When AgNa5As2S8 (Pm) is calculated with DFT (r2SCAN) (remark: doubtful), the m_h* (harmonic average over directions) is 3.017 mₑ. When massicot (lead(II) oxide) (pressurized to 4 GPa) is calculated with rev-vdW-DF2 (remark: doubtful), the m_h* (harmonic average over directions) is 1.693 mₑ. When bcc argon (Im-3m) is calculated with SCAN (remark: doubtful), the m_h* (harmonic average over directions) is 3.511 mₑ. We ran DFT (LDA) on AlB4N5 (I-4m2) (-1% biaxial strain in the (100) plane) and found that its m_h* (harmonic average over directions) is 0.973 mₑ.